First-principles data

ruthenium (Ru) in No. 194, ordered substitutional alloy with Ag occupying 1/16 of the Ru sites, electrically neutral P-6m2 cell of Ru<sub>15</sub>Ag, tensile test along [0001], fully relaxed apart from the imposed strain | DFT-PBEsol | σ<sub>true</sub> (tension, ε = 15%) 34.7 GPa | σ<sub>true</sub> (tension, ε = 17.5%) 34.3 GPa | σ<sub>true</sub> (tension, ε = 20%) 33.3 GPa